Calculations on Ag2ZnSnSTe3 (space group Cm) with DFT-HSE06 yield a calculated band-gap energy of 0.46 eV. Calculations on TiSb (space group P2_13) with DFT-PBEsol yield a calculated band-gap energy of 0.00 eV. Calculations on K2PbCl4 (space group C2/m) with r2SCANh yield a calculated band-gap energy of 4.45 eV. Calculations on Ca3Zn3Cd (space group Imm2) with WC yield a calculated band-gap energy of 0.00 eV. Calculations on TaW6Ru (space group P4/mmm) with DFT-HSE06 yield a calculated band-gap energy of 0.00 eV. Calculations on ordered Sn0.5Ge0.5Ga2Se4 (space group R3m) with DFT-HSE06 yield a calculated band-gap energy of 0.00 eV. With DFT-HSE06, we obtain for B2 ZnO (remark: doubtful) a calculated band-gap energy of 0.86 eV. In experiments on ZnO (P63mc), the band gap is 3.4 eV (298 K). With TASK, we obtain for TiNBr (space group R-3m) (+1.5% (0001) biaxial strain) a calculated band-gap energy of 1.11 eV. Calculations on Mo6Ru7 (space group R-3m) (at the lattice parameters of Mo6Co7) with DFT-PBEsol yield a calculated band-gap energy of 0.00 eV. With DFT-HSE06, we obtain for PbNa2GeO4 (space group I222) a calculated band-gap energy of 3.94 eV. Calculations on KFeSe2 (space group C2/c) with DFT-HSE06 (remark: doubtful: the k-points may have missed a band edge, or a crossing of bands) yield a calculated band-gap energy of 2.03 eV. With WC, we obtain for Ca2Rh3Zn (space group R-3m) (+1% uniaxial strain along [0001]) a calculated band-gap energy of 0.00 eV.